DFT results

Task: estimate the r2SCAN result for the (110) surface of TiCoNiCu (space group P4mm) (6.3 Å film) (remark: doubtful: it includes the strain energy of another functional's geometry).
Answer: γ_surf 2.11 J m-2